Computed values

[PET-OMat-S (machine-learned potential)] MnCuGa (P63/mmc, hexagonal): atomic volume = 13.4 Å3/atom